Computed values

reaction WO$_{2}$Br$_{2}$(g) + e⁻ → WOBr$_{2}$⁻(g) + O(g) | r²SCAN-D4//ωB97X-D3(BJ) (remark: not checked against measurements) | thermochemical threshold E$_{th}$(0 K): 5.45 eV
Te-doped polar orthorhombic HfO$_{2}$ (Pca2₁) with Te on 6.25% of cation sites, fully relaxed (zero stress), one Hf$_{30}$Te$_{2}$O$_{64}$ SQS realization, single ferroelectric domain, Voigt axes 1 ∥ long lattice vector and 3 ∥ P counted from fluorite | r²SCAN+rVV10 (remark: not checked against measurements) | piezoelectric stress coefficient e$_{33}$: -1.04 C m⁻² | piezoelectric stress coefficient e$_{31}$: -1.59 C m⁻² | piezoelectric stress coefficient e$_{32}$: -1.23 C m⁻² | piezoelectric stress coefficient e$_{15}$: -0.26 C m⁻² | piezoelectric stress coefficient e$_{24}$: 0.62 C m⁻²
gaseous SnH2(AsH3), name: (arsine)dihydridotin | ωB97X-D3(BJ) | net Hirshfeld charge on the Sn atom: 0.03 e | stockholder (Hirshfeld) charge on each H atom attached solely to the central Sn: -0.14 e | Hirshfeld charge on the arsine ligand: 0.25 e
the gas-phase reaction ReMe(CO)5 → Re(CO)5 + Me | a collision-limit estimate on PBE0-D3(BJ) (remark: not checked against measurements) | log10 of an upper bound on the high-pressure rate constant in s⁻¹ at 200 °C: -6.1 | log10 of an upper bound on the high-pressure rate constant in s⁻¹ at 300 °C: -1.8 | log10 of an upper bound on the high-pressure rate constant in s⁻¹ at 400 °C: 1.2
gas-phase reaction Te(SiMe3)2 + NH3 → Te(SiMe3)(NH2) + SiHMe3 | transition-state theory on PBE0-D3(BJ) (remark: not checked against measurements; the barrier from the reactants' complex may be much higher) | log10 of the rate per molecule in s⁻¹ at a co-reactant partial pressure of 100 Pa and 200 °C: -29.4 | log10 of the rate per molecule in s⁻¹ at a co-reactant partial pressure of 100 Pa and 300 °C: -23.7 | log10 of the rate per molecule in s⁻¹ at a co-reactant partial pressure of 100 Pa and 400 °C: -19.7
4H-silicon carbide, Rh in an interstitial position (Rh$_\text{i}$), lowest-energy structure taken separately for each charge | HSE (remark: not checked against measurements) | relaxation volume in charge state 0: 17.7 Å3 | dE_f/dε for biaxial strain in the (001) plane, tension positive, q = 0: -501 meV/% | strain derivative of the defect formation energy for uniaxial stress along [100] (tensile strain positive), charge state 0, minimum over defect orientations: -221 meV/% | dE_f/dε for uniaxial stress ∥ [100] (ε > 0 in tension, q = 0, max. over orientations): -157 meV/%
amorphous InGaZnO$_{4}$, Zn atom (bonded to 4 O; 3.81 Å from the defect) at an O vacancy holding one H (charge +1; as H on metal; the missing O was bonded to 1 In and 3 Ga; nearest metals Ga at 2.0 Å, Ga at 2.3 Å, Ga at 2.4 Å, In at 2.5 Å and Ga at 3.7 Å) | r²SCAN (remark: such values missed their lab check; a learned potential made the glass) | electric quadrupole interaction constant C_Q(⁶⁷Zn): -21.7 MHz | electric field gradient asymmetry parameter: 0.69
aqueous-phase Si–O bond scission by HF + H$_{3}$O⁺ in the SiO$_{2}$ model cluster SiF$_{3}$-OSi(OH)F$_{2}$, 3 additional explicit water molecules, 1 M preassociated etchant, associative pathway | B3LYP-D4/C-PCM (remark: this method missed its lab check) | free energy difference at 25 °C between the two points that fix the ωB97M-V barrier (upper minus lower): 28.4 kJ mol⁻¹
reaction NbCl$_{5}$* + SiH$_{3}$* → NbCl$_{4}$* + SiH$_{3}$Cl* on the Si-terminated NbSi$_{2}$(10$\bar{1}$2) surface | harmonic transition-state theory on optB88-vdW//rev-vdW-DF2 (remark: the same calculation in rev-vdW-DF2 missed its lab check on barriers; only an estimate, as no saddle converged; further bonds break past the saddle) | log10 of the forward rate coefficient in s⁻¹ per surface site at 200 °C, for unit coverages of the reactants: -2.0 | log10 of the forward rate coefficient in s⁻¹ per surface site at 300 °C, for unit coverages of the reactants: 0.7 | log10 of the forward rate coefficient in s⁻¹ per surface site at 400 °C, for unit coverages of the reactants: 2.7 | log10 of the site-normalized backward rate constant in s⁻¹ at unit coverages, 300 °C: 0.7
sapphire (alumina), N–Si complex (N$_\text{O}$–Si$_\text{Al}$), charge 0, C1 symmetry, local vibrational mode: the only one, mainly a stretch of Si-N | r²SCAN (remark: its lab check passed, but had no case like this) | harmonic ¹⁴N → ¹⁵N isotope shift for the defect N atom: -23.6 cm⁻¹ | change in harmonic wavenumber when the defect's silicon-28 atom is replaced by silicon-30: -3.5 cm⁻¹
CO$_{2}$ adsorbed on the bare (0001) facet of Co, intact molecule, surface coverage 1.19 nm^-2 | vdW-DF2 (remark: the same calculation in r2SCAN+rVV10 missed its lab check) | adsorption energy, negative when adsorption is favourable: -0.16 eV
2H-molybdenum disulfide [#194], Mo-site Bi (Bi$_\text{Mo}$) | DD-RSH-CAM (remark: this method missed its lab check) | highest thermodynamically stable charge state: 0.00 e
[Cu(CH$_{3}$O$_{3}$S)(H$_{2}$O)$_{5}$]⁺ dissolved in water, octahedral, doublet, ligand bound by 1 sulfuryl O; ligand, in any protonation state: methanesulfonate | ωB97M-V/SMD//B3LYP-D4 with 12 explicit outer waters | net IAO charge on the outer-sphere waters: 0.38 e
gas-phase dissociation dmap → CH2NMe2 + MeCHO, parent molecule: 1-dimethylamino-2-propoxyl radical | PBE0-D3(BJ)//ωB97X-D3(BJ) (remark: not checked against measurements) | ΔE$_{diss}$(0 K): 0.13 eV
gaseous ZnCl(iPr-amd), name: chloro(N,N'-diisopropylacetamidinato)zinc | ωB97M-V//ωB97X-D3(BJ) (remark: not checked against measurements) | vertical ionization energy: 7.81 eV | adiabatic ionization energy (AIE): 7.60 eV | electron affinity E(optimized neutral) − E(optimized anion): 0.15 eV | vertical detachment energy of the anion: 1.39 eV
amorphous InGaZnO_x (In/Ga/Zn molar ratio 10/1/1), In atom (with a share of the trapped electrons; neighbours O at 2.08, 2.16, 2.30 and 2.34 Å; nearest metal Ga at 3.25 Å; 1.74 Å from the defect) at an O vacancy (charge 0; the missing O was bonded to 4 In; nearest metals In at 1.7 Å, In at 2.3 Å, In at 2.6 Å, In at 2.7 Å and Ga at 3.4 Å) | r²SCAN (remark: not checked against measurements; a learned potential made the glass; it may ionize in a larger cell; with the core hole its sign may differ) | In 1s binding energy shift without final-state effects, relative to the In average in the defect-free film: 0.22 eV | initial-state In 1s core-level shift (CLS) from the same atom's binding energy in the pristine structure: 0.16 eV
decomposition of adsorbed Rh(C2H5)Cl2 to adsorbed RhCl2 and adsorbed C2H5 on Al/Rh-terminated RhAl(110) | r²SCAN+rVV10//rev-vdW-DF2 (remark: the same calculation in rev-vdW-DF2 missed its lab check) | activation energy from the adsorbed reactant: 0.79 eV
single Ru_Ir defect on a site 0.7 Å under the stepped (211) surface of Ir | RPBE on rescaled rev-vdW-DF2 geometries (remark: the same calculation in rev-vdW-DF2 missed its lab check on pure metals) | substitutional energy of Ru at the Ir site (μ_Ru and μ_Ir from the pure solids): 0.05 eV | segregation energy E$_{seg}$ with respect to the same type of site at a depth of 4.6 Å (negative if this site is favoured): 0.22 eV
a-SiO$_{2}$ (free OH areal density 1.4 nm⁻²), one impact of a neutral 15 eV Ar atom, incident along the normal, aimed at a point 0.1 Å from the highest Si atom, on a line that passes 1.28 Å from O at the top and 1.96 Å from H 0.1 Å above the top, slab at 0 K, at the moment of the greatest force on the projectile | r²SCAN+rVV10 on r²SCAN geometries (remark: not checked against measurements; one trajectory, not a mean; a learned potential made the glass) | potential energy referenced to the undisturbed surface and a distant projectile: 7.33 eV
diamond cubic silicon, Hf in an interstitial position (Hf$_\text{i}$), N↑ − N↓ equivalent to 3 μB at q = +1 and 2 μB at q = 0 | HISS + one-dimensional multiphonon theory with HSE06 coupling (remark: the spin is unsure; from an extrapolated curve; other routes probably dominate; such values missed their lab check badly, and real capture can be far faster) | direct multiphonon electron capture cross-section at room temperature, charge state +1: 1e-14 cm²
Ti in place of one Si atom in the top plane of the Si-terminated tetragonal WSi2(112) surface | rev-vdW-DF2 | Ti height above the topmost atoms of the clean surface: 0.09 angstrom | distance of Ti from the ideal lattice position: 0.11 angstrom | closest titanium–tungsten contact distance: 2.58 angstrom | closest titanium–silicon contact distance: 2.62 angstrom | Bader charge of the titanium atom: 1.08 e | largest host-lattice atomic displacement u$_{max}$: 0.18 angstrom
indium antimonide [#216], extrinsic-type stacking fault on the (111) plane | PBEsol on r²SCAN geometries (remark: not checked against measurements) | fault energy per unit area: 34.8 mJ/m²
gaseous TiO⁻, doublet, anion of: titanium monoxide | ωB97X-D3(BJ) | Ti–O interatomic distance: 1.632 angstrom
β-silicon nitride, Au in an interstitial position (Au$_\text{i}$), N↑ − N↓ equivalent to 1 μB at q = -2 and 0 μB at q = -3 | r²SCAN (remark: one charge is never the lowest (negative U); such values missed their lab check) | emission FWHM at 0 K for hole capture in charge state -3: 0.63 eV